At the r²SCAN+rVV10 level, the reaction HfCp(NMe2)3 → C11H22HfN3* + H* (by C-H scission; HfCp(NMe2)3 = (cyclopentadienyl)tris(dimethylamido)hafnium) at a full inhibitor layer of trimethoxy(propyl)silane (bound by Si(nPr)(OMe)3 → SiC5H13O2* + CH2O* + ½ H2; 2.0 per nm²), less one molecule per cell, on clean W(110) surface (1.48 nm² surface unit cell) (remark: the reference layer relaxed to a lower form) shows a net Bader charge of the reacting W atom at the TS of 0.32 e, a net Bader charge of the reacting C atom at the TS of -0.50 e and a net Bader charge of the reacting H atom at the TS of -0.15 e.